Computed values

Within LDA, polar orthorhombic (Pca21) ZrO₂ with La on 6.25% of the cation sites and H on 3.12% of the anion sites (fully relaxed, one Zr₃₀La₂O₆₂H₂ SQS, lowest unconstrained polarization switching pathway found for 32 f.u.) (remark: not checked against measurements) is found to have a transition-state energy for polarization switching, relative to the initial polar state of 35.9 meV per formula unit.